Sc3NiCu2 (No. 65), P = 6 GPa
functional: r2SCAN
calculated bandgap: 0.0 eV

BaCa8As2P4 (P1)
functional: TASK
remark: doubtful
electron band mass: 0.89 m_e

InCl2Br (No. 12), shear strain of +4.5% between the [010] and [001] directions
functional: LDA
lowest optical phonon frequency at Γ (imaginary shown as negative): 53.20 cm⁻¹

LaNiSi2 (No. 160)
functional: r2SCAN
calculated bandgap: 0.0 eV

Nb4C3N (No. 42)
functional: PBEsol
D(E) averaged from about 0.4 eV below to about 0.4 eV above E_F: 0.652 states/eV per atom
Voigt–Reuss–Hill shear modulus: 148.7 GPa
VRH Young's modulus: 382.6 GPa
max. Γ phonon freq. (computed cell): 592.8 cm⁻¹
enthalpy of mixing ΔH_mix from the P-6m2 end members NbN and NbC: -19.60 meV atom⁻¹
Hill-averaged Poisson ratio: 0.286

Ta3RhPt2 (P4/mmm)
functional: TM
D(E) averaged from about 0.2 eV below to about 0.2 eV above E_F: 0.629 states/eV per atom

ordered CsNaSe0.5Te0.5 (No. 99)
functional: r2SCAN
atomic volume: 37 Å^3/atom

InAl4As2Sb3 (Cm)
functional: LDA
atomic volume: 27 Å^3/atom